Relaxed structures from a DFT study of an adlayer of cod on Al/Cu-terminated θ-CuAl2(101)

They can include metastable forms and reference structures, such as a clean host or a free molecule. Learned potentials proposed many of the starting structures, and made any amorphous part.

A slab (Al48C8Cu24H12), relaxed in rev-vdW-DF2 with the first 30 atoms held:
92
Lattice="12.0884 0 0 -3.0221 11.6434 0 0 0 25" pbc="T T F"
Al 3.979 2.763 6
Al 10.023 2.763 6
Al 0.957 6.644 6
Al 7.001 6.644 6
Al -2.065 10.525 6
Al 3.979 10.525 6
Cu 0 1.254 6.348
Cu 6.044 1.254 6.348
Cu 3.022 5.135 6.348
Cu 9.066 5.135 6.348
Cu 0 9.016 6.348
Cu 6.044 9.016 6.348
Al 0.957 3.626 6.696
Al 7.001 3.626 6.696
Al 3.979 7.507 6.696
Al 10.023 7.507 6.696
Al 0.957 11.388 6.696
Al 7.001 11.388 6.696
Al 2.065 1.235 7.896
Al 8.11 1.235 7.896
Al -0.957 5.116 7.896
Al 5.088 5.116 7.896
Al 2.065 8.997 7.896
Al 8.11 8.997 7.896
Cu 3.022 3.607 8.244
Cu 9.066 3.607 8.244
Cu 0 7.488 8.244
Cu 6.044 7.488 8.244
Cu 3.022 11.369 8.244
Cu 9.066 11.369 8.244
Al 5.059 2.079 8.604
Al 11.113 2.076 8.624
Al 2.048 5.969 8.584
Al 8.09 5.958 8.583
Al 5.068 9.849 8.583
Al -0.962 9.856 8.59
Al 0.954 3.583 9.737
Al 7.01 3.569 9.74
Al 4.001 7.437 9.743
Al 10.011 7.462 9.735
Al 0.995 11.33 9.764
Al 7.002 11.321 9.762
Cu -0.041 5.944 10.111
Cu 6.028 5.917 10.136
Cu 3.023 9.796 10.141
Cu 9.053 9.818 10.143
Cu 3.019 2.043 10.215
Cu 9.03 2.038 10.152
Al 0.991 8.231 10.446
Al 4.026 4.319 10.521
Al 9.998 4.404 10.488
Al 6.998 8.265 10.498
Al 0.971 0.528 10.557
Al 6.866 0.549 10.598
Al 1.996 5.899 11.622
Al -1 9.665 11.619
Al 5.046 9.778 11.62
Al 11.127 2.065 11.68
Al 8.059 5.893 11.661
Cu 3.078 0.273 11.985
Cu 9.083 0.447 12.027
Al 4.954 2.043 12.028
Cu 6.096 4.326 12.031
Cu -0.052 4.372 11.986
Cu 3.09 8.131 12.008
Cu 9.054 8.198 12.027
Al 7.731 2.563 12.329
Al 2.012 3.133 12.293
Al 4.727 6.383 12.348
Al -1.359 6.456 12.329
Al 7.698 10.294 12.341
Al 1.637 10.068 12.358
H 3.253 0.729 13.803
C 3.913 1.65 13.809
C 2.954 2.814 14.056
H 3.528 3.749 14.217
H 0.799 1.068 14.263
H 5.562 0.465 14.564
C 4.942 1.322 14.897
H 5.636 2.173 15.024
H 1.149 3.44 15.075
C 1.925 2.663 15.202
C 1.216 1.308 15.268
H -1.675 10.829 15.741
C 1.965 0.093 15.751
H 0.317 1.412 15.905
H 2.391 2.881 16.177
C 0.204 11.586 16.191
C 4.32 0.974 16.277
H 0.493 10.57 16.481
H 3.96 1.898 16.747
H 5.124 0.594 16.926

A slab (Al48C8Cu24H12), relaxed in rev-vdW-DF2 with the first 30 atoms held:
92
Lattice="12.0884 0 0 -3.0221 11.6434 0 0 0 25" pbc="T T F"
Al 3.979 2.763 6
Al 10.023 2.763 6
Al 0.957 6.644 6
Al 7.001 6.644 6
Al -2.065 10.525 6
Al 3.979 10.525 6
Cu 0 1.254 6.348
Cu 6.044 1.254 6.348
Cu 3.022 5.135 6.348
Cu 9.066 5.135 6.348
Cu 0 9.016 6.348
Cu 6.044 9.016 6.348
Al 0.957 3.626 6.696
Al 7.001 3.626 6.696
Al 3.979 7.507 6.696
Al 10.023 7.507 6.696
Al 0.957 11.388 6.696
Al 7.001 11.388 6.696
Al 2.065 1.235 7.896
Al 8.11 1.235 7.896
Al -0.957 5.116 7.896
Al 5.088 5.116 7.896
Al 2.065 8.997 7.896
Al 8.11 8.997 7.896
Cu 3.022 3.607 8.244
Cu 9.066 3.607 8.244
Cu 0 7.488 8.244
Cu 6.044 7.488 8.244
Cu 3.022 11.369 8.244
Cu 9.066 11.369 8.244
Al 5.059 2.078 8.603
Al 11.113 2.076 8.624
Al 2.048 5.968 8.584
Al 8.088 5.957 8.583
Al 5.067 9.848 8.583
Al -0.963 9.854 8.589
Al 0.956 3.584 9.736
Al 7.011 3.568 9.741
Al 4.002 7.434 9.744
Al 10.011 7.46 9.735
Al 0.996 11.325 9.757
Al 7.001 11.32 9.761
Cu -0.04 5.94 10.112
Cu 6.027 5.914 10.136
Cu 3.024 9.793 10.141
Cu 9.053 9.817 10.143
Cu 3.019 2.04 10.212
Cu 9.03 2.037 10.152
Al 0.996 8.222 10.445
Al 4.021 4.314 10.527
Al 9.996 4.402 10.487
Al 6.997 8.262 10.498
Al 0.97 0.525 10.554
Al 6.865 0.548 10.599
Al 1.994 5.886 11.629
Al -0.998 9.657 11.613
Al 5.044 9.776 11.619
Al 11.124 2.062 11.681
Al 8.057 5.891 11.661
Cu 3.08 0.265 11.972
Cu 9.082 0.445 12.027
Al 4.953 2.045 12.024
Cu 6.095 4.323 12.032
Cu -0.055 4.369 11.986
Cu 3.09 8.124 12.008
Cu 9.053 8.196 12.027
Al 7.731 2.56 12.328
Al 1.982 3.088 12.296
Al -1.36 6.454 12.329
Al 7.694 10.288 12.341
Al 4.723 6.374 12.35
Al 1.634 10.056 12.356
H 3.291 0.68 13.784
C 3.917 1.625 13.8
C 2.912 2.747 14.063
H 0.839 0.894 14.198
H 3.449 3.697 14.26
H 5.607 0.491 14.54
C 4.952 1.314 14.888
H 5.609 2.189 15.038
H 1.066 3.261 15.074
C 1.23 1.129 15.215
C 1.876 2.518 15.19
H -1.574 10.649 15.644
C -0.996 11.581 15.682
H 0.318 1.177 15.84
C 0.265 11.476 16.134
H 2.32 2.732 16.176
C 4.334 0.909 16.254
H 0.595 10.467 16.405
H 3.93 1.805 16.742
H 5.149 0.55 16.902

A slab (Al48C8Cu24H12), relaxed in rev-vdW-DF2 with the first 30 atoms held:
92
Lattice="12.0884 0 0 -3.0221 11.6434 0 0 0 25" pbc="T T F"
Al 3.979 2.763 6
Al 10.023 2.763 6
Al 0.957 6.644 6
Al 7.001 6.644 6
Al -2.065 10.525 6
Al 3.979 10.525 6
Cu 0 1.254 6.348
Cu 6.044 1.254 6.348
Cu 3.022 5.135 6.348
Cu 9.066 5.135 6.348
Cu 0 9.016 6.348
Cu 6.044 9.016 6.348
Al 0.957 3.626 6.696
Al 7.001 3.626 6.696
Al 3.979 7.507 6.696
Al 10.023 7.507 6.696
Al 0.957 11.388 6.696
Al 7.001 11.388 6.696
Al 2.065 1.235 7.896
Al 8.11 1.235 7.896
Al -0.957 5.116 7.896
Al 5.088 5.116 7.896
Al 2.065 8.997 7.896
Al 8.11 8.997 7.896
Cu 3.022 3.607 8.244
Cu 9.066 3.607 8.244
Cu 0 7.488 8.244
Cu 6.044 7.488 8.244
Cu 3.022 11.369 8.244
Cu 9.066 11.369 8.244
Al 5.078 2.082 8.578
Al 11.116 2.08 8.585
Al 2.058 5.964 8.604
Al 8.07 5.955 8.583
Al -0.974 9.843 8.592
Al 5.08 9.855 8.59
Al 10.028 7.439 9.747
Al 3.991 7.485 9.72
Al 0.969 3.556 9.762
Al 7.015 3.562 9.766
Al 0.968 11.331 9.758
Al 7.026 11.323 9.773
Cu 3.007 2.038 10.143
Cu 9.062 2.028 10.139
Cu -0.011 5.915 10.138
Cu 2.998 9.811 10.125
Cu 9.05 9.797 10.142
Cu 6.013 5.91 10.191
Al 7.049 0.446 10.471
Al 0.961 0.487 10.506
Al 4.03 4.341 10.519
Al 10.058 4.344 10.506
Al 6.992 8.246 10.516
Al 0.939 8.271 10.485
Al 8.123 5.892 11.543
Al 5.064 1.945 11.579
Al 2.008 5.88 11.641
Al 11.087 1.984 11.652
Al 5.015 9.734 11.67
Al -1.013 9.76 11.662
Cu 3.042 0.422 12.033
Cu 9.111 0.379 12.043
Cu 0.029 4.298 12.037
Cu 2.981 8.212 11.986
Cu 9.101 8.18 12.029
Cu 6.183 4.288 12.135
Al 4.649 6.47 12.246
Al 7.704 2.382 12.305
Al 1.653 2.494 12.344
Al -1.332 6.4 12.335
Al 1.654 10.277 12.35
Al 7.699 10.227 12.358
C 5.257 5.903 14.149
C 6.08 4.67 14.186
H 5.898 6.784 14.348
H 5.496 3.786 14.492
H 8.002 5.61 14.536
H 8.026 3.848 14.682
H 3.272 5.163 14.681
C 7.419 4.745 14.903
H 3.505 6.898 14.933
C 4.001 5.916 15.033
C 7.275 4.849 16.448
C 4.319 5.634 16.525
H 4.577 4.569 16.634
H 6.639 4.013 16.788
H 8.274 4.677 16.882
C 6.738 6.162 16.947
C 5.441 6.496 17.02
H 3.403 5.805 17.114
H 7.483 6.901 17.261
H 5.177 7.495 17.382

A slab (Al48C8Cu24H12), relaxed in rev-vdW-DF2 with the first 30 atoms held:
92
Lattice="12.0884 0 0 -3.0221 11.6434 0 0 0 25" pbc="T T F"
Al 3.979 2.763 6
Al 10.023 2.763 6
Al 0.957 6.644 6
Al 7.001 6.644 6
Al -2.065 10.525 6
Al 3.979 10.525 6
Cu 0 1.254 6.348
Cu 6.044 1.254 6.348
Cu 3.022 5.135 6.348
Cu 9.066 5.135 6.348
Cu 0 9.016 6.348
Cu 6.044 9.016 6.348
Al 0.957 3.626 6.696
Al 7.001 3.626 6.696
Al 3.979 7.507 6.696
Al 10.023 7.507 6.696
Al 0.957 11.388 6.696
Al 7.001 11.388 6.696
Al 2.065 1.235 7.896
Al 8.11 1.235 7.896
Al -0.957 5.116 7.896
Al 5.088 5.116 7.896
Al 2.065 8.997 7.896
Al 8.11 8.997 7.896
Cu 3.022 3.607 8.244
Cu 9.066 3.607 8.244
Cu 0 7.488 8.244
Cu 6.044 7.488 8.244
Cu 3.022 11.369 8.244
Cu 9.066 11.369 8.244
Al 5.048 2.074 8.584
Al 11.127 2.083 8.608
Al 2.058 5.974 8.589
Al 8.092 5.961 8.592
Al -0.966 9.844 8.577
Al 5.073 9.843 8.585
Al 0.97 3.607 9.722
Al 7.006 3.558 9.747
Al 4.005 7.44 9.772
Al 10.034 7.451 9.758
Al 0.97 11.324 9.765
Al 7.014 11.318 9.764
Cu 9.056 2.035 10.139
Cu -0.025 5.931 10.122
Cu 6.029 5.915 10.142
Cu 3.021 9.788 10.137
Cu 9.053 9.802 10.145
Cu 2.989 2.031 10.19
Al 1.009 0.462 10.523
Al 7.036 0.463 10.506
Al 3.97 4.364 10.515
Al 10.002 4.392 10.485
Al 1.005 8.207 10.473
Al 7.005 8.25 10.506
Al 5.096 2.006 11.545
Al 11.076 2.002 11.646
Al -0.977 9.707 11.58
Al 1.992 5.854 11.666
Al 8.052 5.879 11.664
Al 5.042 9.747 11.655
Cu 9.095 0.418 12.037
Cu -0.045 4.334 11.981
Cu 6.077 4.297 12.028
Cu 3.068 8.141 12.039
Cu 9.086 8.185 12.034
Cu 3.157 0.4 12.125
Al 7.733 2.518 12.334
Al 1.64 2.6 12.255
Al 1.669 10.152 12.303
Al 7.698 10.258 12.346
Al 4.677 6.346 12.357
Al -1.367 6.4 12.35
C 3.009 0.857 14.161
C 2.236 2.126 14.177
H 2.376 0.003 14.447
H 5.076 1.517 14.396
H 2.902 2.994 14.363
H 0.398 3.075 14.833
H 1.763 11.473 14.833
C 4.349 0.844 14.887
H 0.344 1.308 14.861
C 0.993 2.177 15.077
C 4.227 1.28 16.373
H 4.026 2.363 16.403
C 1.321 2.211 16.591
H 2.027 3.04 16.769
H 5.202 1.121 16.86
C 3.143 0.527 17.084
C 1.864 0.923 17.147
H 0.394 2.474 17.126
H 0.39 11.196 17.506
H 1.138 0.258 17.625

A slab (Al48C8Cu24H12), relaxed in rev-vdW-DF2 with the first 30 atoms held:
92
Lattice="12.0884 0 0 -3.0221 11.6434 0 0 0 25" pbc="T T F"
Al 3.979 2.763 6
Al 10.023 2.763 6
Al 0.957 6.644 6
Al 7.001 6.644 6
Al -2.065 10.525 6
Al 3.979 10.525 6
Cu 0 1.254 6.348
Cu 6.044 1.254 6.348
Cu 3.022 5.135 6.348
Cu 9.066 5.135 6.348
Cu 0 9.016 6.348
Cu 6.044 9.016 6.348
Al 0.957 3.626 6.696
Al 7.001 3.626 6.696
Al 3.979 7.507 6.696
Al 10.023 7.507 6.696
Al 0.957 11.388 6.696
Al 7.001 11.388 6.696
Al 2.065 1.235 7.896
Al 8.11 1.235 7.896
Al -0.957 5.116 7.896
Al 5.088 5.116 7.896
Al 2.065 8.997 7.896
Al 8.11 8.997 7.896
Cu 3.022 3.607 8.244
Cu 9.066 3.607 8.244
Cu 0 7.488 8.244
Cu 6.044 7.488 8.244
Cu 3.022 11.369 8.244
Cu 9.066 11.369 8.244
Al 5.072 2.089 8.58
Al 11.108 2.073 8.585
Al 2.058 5.973 8.59
Al 8.087 5.965 8.583
Al -0.975 9.841 8.626
Al 5.056 9.838 8.602
Al 0.94 3.581 9.732
Al 7.022 3.555 9.743
Al 7.007 11.327 9.739
Al 0.96 11.357 9.724
Al 4.017 7.442 9.76
Al 10.022 7.44 9.759
Cu 9.043 2.031 10.135
Cu 2.978 2.064 10.111
Cu -0.016 5.937 10.146
Cu 6.043 5.914 10.139
Cu 9.028 9.796 10.149
Cu 3.022 9.79 10.212
Al 7.032 0.426 10.533
Al 0.916 0.526 10.482
Al 4.016 4.344 10.451
Al 10.015 4.38 10.496
Al 0.966 8.283 10.557
Al 6.852 8.314 10.606
Al 5.019 1.988 11.62
Al 2.019 5.77 11.622
Al 8.061 5.892 11.618
Al 11.071 2.012 11.665
Al -0.985 9.825 11.687
Cu 9.113 0.441 12.03
Cu 2.951 0.491 11.973
Cu 6.104 4.242 12.006
Cu -0.021 4.313 12.025
Cu 3.066 8.018 11.988
Cu 9.075 8.204 12.025
Al 4.928 9.819 12.046
Al 7.729 2.488 12.344
Al 1.657 2.577 12.326
Al -1.383 6.402 12.339
Al 7.732 10.322 12.316
Al 1.876 10.724 12.268
Al 4.668 6.194 12.354
H 3.429 8.476 13.925
C 3.933 9.479 13.875
C 2.82 10.511 14.036
H 3.255 11.515 14.205
H 5.959 8.958 14.525
H 5.678 11.472 14.706
H 1.218 9.306 14.899
C 5.049 9.418 14.96
C 1.795 10.219 15.141
H 1.063 11.047 15.181
C 5.455 10.775 15.542
H 4.762 8.738 15.779
H 6.432 10.652 16.048
C 2.427 10.033 16.542
C 4.539 11.485 16.5
H 2.978 9.082 16.558
H 8.003 0.765 16.894
C 3.307 11.186 16.941
H 1.614 9.923 17.276
H 5.88 0.255 17.64

A slab (Al48C16Cu24H24), relaxed in rev-vdW-DF2 with the first 30 atoms held:
112
Lattice="12.0884 0 0 -3.0221 11.6434 0 0 0 25" pbc="T T F"
Al 3.979 2.763 6
Al 10.023 2.763 6
Al 0.957 6.644 6
Al 7.001 6.644 6
Al -2.065 10.525 6
Al 3.979 10.525 6
Cu 0 1.254 6.348
Cu 6.044 1.254 6.348
Cu 3.022 5.135 6.348
Cu 9.066 5.135 6.348
Cu 0 9.016 6.348
Cu 6.044 9.016 6.348
Al 0.957 3.626 6.696
Al 7.001 3.626 6.696
Al 3.979 7.507 6.696
Al 10.023 7.507 6.696
Al 0.957 11.388 6.696
Al 7.001 11.388 6.696
Al 2.065 1.235 7.896
Al 8.11 1.235 7.896
Al -0.957 5.116 7.896
Al 5.088 5.116 7.896
Al 2.065 8.997 7.896
Al 8.11 8.997 7.896
Cu 3.022 3.607 8.244
Cu 9.066 3.607 8.244
Cu 0 7.488 8.244
Cu 6.044 7.488 8.244
Cu 3.022 11.369 8.244
Cu 9.066 11.369 8.244
Al 5.082 2.086 8.569
Al 11.11 2.074 8.573
Al 2.065 5.971 8.607
Al 8.057 5.955 8.584
Al -0.976 9.844 8.626
Al 5.064 9.85 8.581
Al 0.945 3.564 9.74
Al 10.008 7.432 9.749
Al 4.026 7.493 9.708
Al 7.019 11.316 9.74
Al 0.972 11.363 9.732
Al 7.019 3.556 9.763
Cu 2.984 2.049 10.114
Cu 9.059 2.013 10.111
Cu -0.037 5.916 10.128
Cu 9.028 9.788 10.143
Cu 6.014 5.911 10.186
Cu 3.013 9.8 10.182
Al 7.069 0.385 10.506
Al 0.93 0.514 10.479
Al 4.054 4.288 10.473
Al 10.016 4.351 10.499
Al 0.873 8.301 10.504
Al 6.841 8.3 10.62
Al 5.062 1.924 11.56
Al 1.961 5.744 11.608
Al 8.087 5.904 11.558
Al 11.068 1.995 11.659
Al -1.03 9.833 11.718
Cu 2.91 8.034 11.868
Cu 9.14 0.404 12.018
Cu 2.977 0.474 11.985
Cu -0.035 4.286 12.031
Cu 9.087 8.191 12.024
Al 4.917 9.8 12.029
Cu 6.187 4.244 12.106
Al 4.584 6.272 12.218
Al 7.734 2.385 12.285
Al 1.642 2.536 12.332
Al -1.373 6.383 12.335
Al 7.738 10.286 12.32
Al 1.773 10.528 12.275
H 3.662 8.428 13.944
C 4.022 9.482 13.887
C 2.784 10.372 14.022
C 5.895 4.695 14.137
C 4.994 5.886 14.184
H 3.099 11.425 14.164
H 5.35 3.768 14.389
H 5.564 6.784 14.489
H 8.536 0.072 14.636
H 7.883 3.973 14.633
H 3.055 4.964 14.567
H 7.731 5.734 14.639
H 6.094 9.26 14.558
C 7.204 4.8 14.909
C 3.716 5.729 15.015
H 3.144 6.675 14.997
H 1.364 9.001 14.95
C 5.128 9.615 14.975
C 1.812 9.993 15.149
H 0.973 10.714 15.164
C 5.365 11.033 15.502
H 4.932 8.935 15.821
H 6.345 11.048 16.017
C 7.386 0.028 16.424
H 4.329 4.269 16.496
C 7.007 4.748 16.45
C 3.999 5.32 16.486
H 3.142 9.092 16.607
C 2.466 9.957 16.554
H 6.427 3.838 16.685
H 7.706 1.019 16.77
H 8.002 4.606 16.903
C 3.183 11.236 16.892
H 3.052 5.365 17.049
C 6.359 5.961 17.06
C 5.039 6.195 17.117
H 1.675 9.773 17.299
H 7.036 6.71 17.484
H 5.665 0.274 17.558
H 4.692 7.123 17.584

A slab (Al48C16Cu24H24), relaxed in rev-vdW-DF2 with the first 30 atoms held:
112
Lattice="12.0884 0 0 -3.0221 11.6434 0 0 0 25" pbc="T T F"
Al 3.979 2.763 6
Al 10.023 2.763 6
Al 0.957 6.644 6
Al 7.001 6.644 6
Al -2.065 10.525 6
Al 3.979 10.525 6
Cu 0 1.254 6.348
Cu 6.044 1.254 6.348
Cu 3.022 5.135 6.348
Cu 9.066 5.135 6.348
Cu 0 9.016 6.348
Cu 6.044 9.016 6.348
Al 0.957 3.626 6.696
Al 7.001 3.626 6.696
Al 3.979 7.507 6.696
Al 10.023 7.507 6.696
Al 0.957 11.388 6.696
Al 7.001 11.388 6.696
Al 2.065 1.235 7.896
Al 8.11 1.235 7.896
Al -0.957 5.116 7.896
Al 5.088 5.116 7.896
Al 2.065 8.997 7.896
Al 8.11 8.997 7.896
Cu 3.022 3.607 8.244
Cu 9.066 3.607 8.244
Cu 0 7.488 8.244
Cu 6.044 7.488 8.244
Cu 3.022 11.369 8.244
Cu 9.066 11.369 8.244
Al 5.082 2.087 8.57
Al 11.11 2.073 8.573
Al 2.063 5.971 8.605
Al 8.055 5.954 8.587
Al -0.977 9.843 8.627
Al 5.065 9.851 8.58
Al 0.943 3.565 9.739
Al 4.022 7.495 9.703
Al 7.018 11.317 9.74
Al 0.97 11.364 9.732
Al 7.016 3.558 9.767
Al 10.005 7.433 9.751
Cu 9.058 2.015 10.111
Cu 2.982 2.05 10.114
Cu -0.043 5.917 10.127
Cu 9.026 9.788 10.144
Cu 6.013 5.911 10.189
Cu 3.013 9.804 10.182
Al 7.069 0.389 10.508
Al 0.927 0.515 10.479
Al 4.047 4.292 10.473
Al 10.011 4.354 10.499
Al 0.867 8.306 10.503
Al 6.837 8.3 10.622
Al 5.061 1.927 11.557
Al 1.958 5.75 11.596
Al 8.079 5.899 11.574
Al 11.066 1.997 11.659
Al -1.032 9.836 11.721
Cu 2.904 8.042 11.863
Cu 9.137 0.408 12.017
Cu 2.975 0.477 11.984
Cu -0.037 4.288 12.029
Cu 9.083 8.19 12.025
Al 4.914 9.8 12.039
Cu 6.168 4.245 12.116
Al 4.582 6.285 12.211
Al 7.739 2.402 12.285
Al 1.638 2.537 12.332
Al -1.378 6.381 12.337
Al 7.735 10.287 12.318
Al 1.779 10.54 12.276
C 4.021 9.51 13.904
H 3.647 8.462 13.972
C 2.797 10.421 14.022
C 5.781 4.667 14.144
H 3.131 11.475 14.122
C 4.901 5.872 14.186
H 5.212 3.744 14.351
H 2.931 4.978 14.46
H 5.471 6.753 14.533
H 8.61 0.073 14.586
H 6.081 9.246 14.589
H 7.732 3.896 14.71
H 7.614 5.66 14.741
H 3.031 6.677 14.933
C 7.059 4.732 14.972
C 3.584 5.721 14.954
H 1.366 9.111 15.016
C 5.127 9.643 14.992
C 1.827 10.105 15.169
H 0.998 10.837 15.152
C 5.407 11.07 15.474
H 4.907 8.995 15.857
H 6.383 11.07 15.998
C 7.445 0.138 16.36
H 4.104 4.216 16.427
C 3.792 5.273 16.427
C 6.792 4.655 16.502
C 2.483 10.125 16.572
H 7.792 1.137 16.655
H 6.19 3.749 16.693
H 3.142 9.251 16.669
C 3.23 11.402 16.846
H 2.822 5.322 16.947
H 7.765 4.49 16.995
C 6.135 5.865 17.11
C 4.818 6.117 17.12
H 1.691 9.996 17.326
H 5.728 0.487 17.474
H 6.805 6.595 17.577
H 4.465 7.042 17.59

A slab (Al48C16Cu24H24), relaxed in rev-vdW-DF2 with the first 30 atoms held:
112
Lattice="12.0884 0 0 -3.0221 11.6434 0 0 0 25" pbc="T T F"
Al 3.979 2.763 6
Al 10.023 2.763 6
Al 0.957 6.644 6
Al 7.001 6.644 6
Al -2.065 10.525 6
Al 3.979 10.525 6
Cu 0 1.254 6.348
Cu 6.044 1.254 6.348
Cu 3.022 5.135 6.348
Cu 9.066 5.135 6.348
Cu 0 9.016 6.348
Cu 6.044 9.016 6.348
Al 0.957 3.626 6.696
Al 7.001 3.626 6.696
Al 3.979 7.507 6.696
Al 10.023 7.507 6.696
Al 0.957 11.388 6.696
Al 7.001 11.388 6.696
Al 2.065 1.235 7.896
Al 8.11 1.235 7.896
Al -0.957 5.116 7.896
Al 5.088 5.116 7.896
Al 2.065 8.997 7.896
Al 8.11 8.997 7.896
Cu 3.022 3.607 8.244
Cu 9.066 3.607 8.244
Cu 0 7.488 8.244
Cu 6.044 7.488 8.244
Cu 3.022 11.369 8.244
Cu 9.066 11.369 8.244
Al 5.082 2.086 8.57
Al 11.11 2.074 8.573
Al 2.065 5.972 8.607
Al 8.056 5.955 8.585
Al -0.976 9.844 8.626
Al 5.064 9.851 8.581
Al 0.945 3.564 9.739
Al 10.008 7.432 9.749
Al 4.025 7.494 9.708
Al 7.019 11.317 9.74
Al 0.971 11.363 9.733
Al 7.018 3.557 9.764
Cu 2.984 2.05 10.114
Cu 9.059 2.014 10.111
Cu -0.039 5.917 10.128
Cu 9.027 9.788 10.143
Cu 6.014 5.911 10.187
Cu 3.013 9.801 10.182
Al 7.069 0.387 10.507
Al 0.93 0.514 10.479
Al 4.052 4.289 10.474
Al 10.015 4.352 10.499
Al 0.872 8.303 10.504
Al 6.841 8.3 10.62
Al 5.061 1.926 11.56
Al 1.961 5.747 11.605
Al 8.085 5.903 11.562
Al 11.068 1.995 11.659
Al -1.03 9.834 11.719
Cu 2.909 8.038 11.868
Cu 9.14 0.406 12.017
Cu 2.977 0.475 11.985
Cu -0.035 4.287 12.03
Cu 9.086 8.191 12.024
Al 4.917 9.801 12.03
Cu 6.182 4.245 12.11
Al 4.583 6.276 12.216
Al 7.735 2.39 12.285
Al 1.641 2.537 12.332
Al -1.375 6.382 12.336
Al 7.738 10.286 12.319
Al 1.775 10.532 12.277
C 4.025 9.49 13.891
H 3.661 8.438 13.952
C 2.791 10.387 14.023
C 5.864 4.692 14.14
C 4.968 5.886 14.185
H 3.113 11.441 14.15
H 5.313 3.766 14.381
H 3.021 4.971 14.539
H 5.538 6.78 14.5
H 8.568 0.071 14.615
H 6.094 9.252 14.563
H 7.843 3.959 14.658
H 7.699 5.721 14.668
C 7.165 4.788 14.928
C 3.679 5.732 14.998
H 3.112 6.68 14.977
H 1.371 9.034 14.977
C 5.133 9.623 14.977
C 1.823 10.028 15.159
H 0.986 10.752 15.165
C 5.386 11.044 15.489
H 4.93 8.954 15.83
H 6.366 11.052 16.005
C 7.414 0.064 16.4
H 4.265 4.261 16.481
C 6.948 4.731 16.467
C 3.941 5.315 16.471
H 3.151 9.144 16.63
C 2.48 10.013 16.562
H 7.745 1.059 16.728
H 6.361 3.822 16.69
H 7.936 4.583 16.932
C 3.208 11.291 16.876
H 2.987 5.362 17.022
C 6.296 5.943 17.075
C 4.977 6.182 17.119
H 1.691 9.848 17.312
H 5.696 0.346 17.53
H 6.971 6.687 17.511
H 4.628 7.109 17.586

A slab (Al48C16Cu24H24), relaxed in rev-vdW-DF2 with the first 30 atoms held:
112
Lattice="12.0884 0 0 -3.0221 11.6434 0 0 0 25" pbc="T T F"
Al 3.979 2.763 6
Al 10.023 2.763 6
Al 0.957 6.644 6
Al 7.001 6.644 6
Al -2.065 10.525 6
Al 3.979 10.525 6
Cu 0 1.254 6.348
Cu 6.044 1.254 6.348
Cu 3.022 5.135 6.348
Cu 9.066 5.135 6.348
Cu 0 9.016 6.348
Cu 6.044 9.016 6.348
Al 0.957 3.626 6.696
Al 7.001 3.626 6.696
Al 3.979 7.507 6.696
Al 10.023 7.507 6.696
Al 0.957 11.388 6.696
Al 7.001 11.388 6.696
Al 2.065 1.235 7.896
Al 8.11 1.235 7.896
Al -0.957 5.116 7.896
Al 5.088 5.116 7.896
Al 2.065 8.997 7.896
Al 8.11 8.997 7.896
Cu 3.022 3.607 8.244
Cu 9.066 3.607 8.244
Cu 0 7.488 8.244
Cu 6.044 7.488 8.244
Cu 3.022 11.369 8.244
Cu 9.066 11.369 8.244
Al 5.076 2.079 8.601
Al 11.088 2.066 8.581
Al 2.061 5.97 8.593
Al 8.096 5.981 8.58
Al -0.975 9.835 8.623
Al 5.068 9.844 8.597
Al 0.94 3.573 9.72
Al 7.01 3.591 9.695
Al 0.959 11.334 9.742
Al 10.033 7.436 9.774
Al 4.017 7.458 9.762
Al 7.009 11.329 9.77
Cu 2.989 2.053 10.107
Cu -0.018 5.931 10.139
Cu 6.027 5.928 10.115
Cu 9.035 9.783 10.145
Cu 9.033 2.024 10.169
Cu 3.026 9.806 10.207
Al 3.973 4.367 10.434
Al 0.959 0.49 10.487
Al 10.007 4.378 10.499
Al 7.094 0.425 10.569
Al 0.956 8.295 10.553
Al 6.876 8.284 10.572
Al 5.03 2.014 11.639
Al 11.133 2.025 11.561
Al 1.997 5.781 11.642
Al 8.034 5.885 11.622
Al -0.971 9.819 11.698
Cu 6.029 4.274 11.931
Cu 2.977 0.487 11.995
Cu -0.013 4.307 12.024
Cu 3.048 8.029 11.97
Cu 9.095 8.169 12.034
Al 4.959 9.777 11.996
Cu 9.21 0.463 12.153
Al 1.701 2.597 12.313
Al 7.88 2.762 12.252
Al 7.723 10.216 12.294
Al 1.985 10.833 12.288
Al 4.631 6.19 12.368
Al -1.375 6.373 12.352
H 3.327 8.453 13.795
C 3.947 9.4 13.8
C 2.933 10.519 14.049
C 9.092 1.09 14.163
C 8.434 2.431 14.193
H 3.454 11.482 14.207
H 9.18 3.239 14.34
H 0.881 8.663 14.287
H 11.21 1.56 14.421
H 8.384 0.309 14.474
H 5.604 8.227 14.546
H 7.746 11.541 14.823
C 10.422 0.946 14.895
H 6.457 1.858 14.897
H 6.749 3.595 14.885
C 4.998 9.095 14.878
H 5.706 9.937 14.98
C 7.223 2.624 15.116
H 1.104 11.065 15.071
C 1.92 10.33 15.202
C 1.28 8.941 15.289
H 1.516 6.841 15.813
C 2.089 7.777 15.797
H 0.374 9.009 15.921
C 3.357 7.699 16.233
H 2.379 10.583 16.173
C 4.407 8.778 16.275
C 10.331 1.359 16.39
H 10.237 2.456 16.442
H 3.697 6.705 16.546
C 7.551 2.588 16.629
H 4.017 9.707 16.713
H 8.347 3.326 16.827
H 11.283 1.095 16.878
H 5.232 8.454 16.93
C 9.174 0.704 17.08
C 7.944 1.233 17.152
H 6.658 2.94 17.172
H 6.315 11.339 17.477
H 7.147 0.64 17.614
